First-principles data

- amorphous SiO2 with 4.1 OH per nm², reaction O-H* + Ni(dmap)2 → O-Ni(dmap)* + Hdmap (Ni(dmap)2 = bis(1-dimethylamino-2-propoxo)nickel) at a full inhibitor layer of (dimethylamino)trimethylsilane (bound by SiMe3(NMe2) + H* → SiC3H9* + C2H7N; 2.8 per nm²), less one molecule per cell,, 1.45 nm² cell: r2SCAN+rVV10 (remark: not checked against measurements; one patch of a glass that a learned potential made; the slab has a lower form) reaction energy including product desorption, relative to the separated reactants 0.72 eV
- amorphous HfO2 with 6.7 OH/nm², reaction O-H* + GaMe3 → O-GaMe2* + CH4 (GaMe3 = trimethylgallium) at a full inhibitor layer of butanethiol (bound by BuSH + OH* → C4H9S* + H2O; 3.3 per nm²), 1.19 nm² cell, gas at 10 Pa: transition-state theory on rev-vdW-DF2//r2SCAN+rVV10 (remark: not checked against measurements; one patch of a glass that a learned potential made; with estimated vibrations) kB T² d ln k/dT for the reaction from the adsorbed state at 250 °C 1.17 eV, decadic logarithm of the rate coefficient in s⁻¹ for reaction out of the adsorbed state at 250 °C 1.8, log10 of the reverse rate constant in s⁻¹ at 250 °C -0.7, Ea for desorption of the gaseous product (Arrhenius, 250 °C) 0.09 eV, log10 of the first-order rate constant for desorption of the gaseous product in s⁻¹ at 250 °C 11.7, log10 of the probability of reaction per gas-surface collision at 250 °C -10.3
- clean Cu(111) surface, bis(cyclopentadienyl)dimethylhafnium adsorbed on a full inhibitor layer of aniline (bound by aniline → C6H6N* + ½ H2; 5.4 per nm²), less one molecule per cell,, 1.48 nm² cell: rev-vdW-DF2//r2SCAN+rVV10 (remark: not checked against measurements) molecular adsorption energy (negative if bound) -0.51 eV
- amorphous Al2O3 with 7.2 OH/nm², reaction C4H7O2* + H2 → nPrCOOH + H* at a full inhibitor layer of butanoic acid (bound by nPrCOOH + OH* → C4H7O2* + H2O; 4.5 per nm²), 1.11 nm² cell: r2SCAN+rVV10 (remark: this method missed its lab check on layers' densities and losses; one patch of a glass that a learned potential made; the reference surface relaxed to a lower form; the slab has a lower form) reaction energy from the separated reactants to the adsorbed products 1.29 eV, reaction energy including product desorption, relative to the separated reactants 2.10 eV, energy required to desorb the gaseous product 0.81 eV
- clean Ru(0001) surface, reaction CoCp2 → C10H9Co* + H* (by C-H scission; CoCp2 = bis(cyclopentadienyl)cobalt) at a full inhibitor layer of (dimethylamino)trimethylsilane (bound by SiMe3(NMe2) → SiC5H14N* + ½ H2; 1.9 per nm²), less one molecule per cell,, 1.57 nm² cell: r2SCAN+rVV10 (remark: an unconfirmed saddle) reacting C···H separation at the transition state 1.50 Å, reacting H···Ru separation at the transition state 1.67 Å, reacting C···Ru separation at the transition state 2.06 Å
- TiN(100) (clean surface), reaction [C7H6O]* + Ru(tmm)(CO)3 → [C7H6O]Ru(tmm)(CO)2* + CO (Ru(tmm)(CO)3 = tricarbonyl(trimethylenemethane)ruthenium) at a full inhibitor layer of benzaldehyde (bound by benzaldehyde → benzaldehyde*; 2.2 per nm²), 1.78 nm² cell, gas at 10 Pa: transition-state theory on rev-vdW-DF2//r2SCAN+rVV10 (remark: not checked against measurements; a higher saddle may lie on the way; an unconfirmed saddle; its electronic state is in doubt; other bonds change too; with estimated vibrations) log10 of the net turnover frequency in s⁻¹ at 150 °C, neglecting competing reactions -18.0, log10 of the net turnover frequency in s⁻¹ at 250 °C, neglecting competing reactions -15.1, log10 of the net turnover frequency in s⁻¹ at 350 °C, neglecting competing reactions -13.1
- clean W(110) surface, reaction MoCl5 → MoCl4* + Cl* at a full inhibitor layer of (3-aminopropyl)triethoxysilane (bound by APTES → SiC7H18NO2* + C2H5O*; 1.3 per nm²), less one molecule per cell,, 1.48 nm² cell: rev-vdW-DF2//r2SCAN+rVV10 (remark: not checked against measurements; its electronic state is in doubt) activation barrier relative to the adsorbed state 0.08 eV